Computed values

| Compound | Space group | Theory | Electron DOS mass m_de [m0] | Effective density of states at the conduction band edge at 300 K [cm^-3] | ΔE to next CB (same spin) [eV] | Energy of the opposite-spin conduction band minimum above the CBM [eV] | VB1–VB2 splitting in the spin channel of the VBM [eV] |
|---|---|---|---|---|---|---|---|
| EuZr(BO3)2 | R-3 | r²SCAN | 2.0 | 7.3e+19 | 0.33 | 0.11 | 0.00 |